DFT results

Calculations on titanium replacing cobalt in CaCo4Cu3O12 (space group Im-3) (substituted fraction x = 1/8) with DFT (r2SCAN) yield a density of states within about 0.4 eV of the Fermi level of 0.297 states/eV per atom, a spin polarisation near the Fermi level of 11.68 %, a net spin moment of the cell of 7 μB and a largest spin moment on one atom of 1.864 μB.
With DFT (r2SCAN), we obtain for aluminum replacing nickel in Cu3Au-type Ni3Pt (substituted fraction x = 1/24) a lattice constant a of 3.629 Å, a mean distance from the doped site to its 12 nearest neighbours of 2.580 Å and a change in volume per atom of 0.529 %.
Calculations on In5Pt (space group C2/m) with DFT (PBEsol) yield a lattice constant a of 9.922 Å, a lattice constant b of 9.934 Å and a lattice constant c of 7.415 Å.
With HISS, we obtain for the (100) face of LaPdSn2 (space group Cmcm) (d_slab = 9.0 Å) (remark: doubtful: it includes the strain energy of another functional's geometry) a surface energy of 1.03 J/m².
With rev-vdW-DF2, we obtain for Bi6S5SeTe3 (space group Cm) a formation energy of -0.39 eV per atom.
With DFT (r2SCAN), we obtain for a neutral nickel vacancy defect in GeNi2Sr (space group P63/mmc) (32-atom host supercell) a mean outward shift of the defect site's first shell of neighbours of 0.001 Å and a largest shift of a host atom of 0.156 Å.
With AM05, we obtain for Al5As6In2Sb (space group R3m) a calculated gap between filled and empty levels of 0.000 eV.
With SevenNet-l3i5 (machine-learned potential), we obtain for Hf2IrTa (space group P4/mmm) (remark: doubtful: it relaxed to a cell whose proportions differ from the given one's by over 8%) a formation energy of -0.52 eV per atom.